r²SCAN+SOC predicts that tetragonal Ga₂Sc₃Zn in P4/mmm has a near-Fermi-level density of states (DOS, window half-width ≈ 0.4 eV) of 0.518 states/eV per atom.
HSE06 gives a neutral W vacancy (site 1 of 3) in TaW6Al in P4/mmm (32-atom cell, from the pure elements) (remark: doubtful: it includes the strain energy of another functional's geometry) a defect formation energy of 2.7 eV.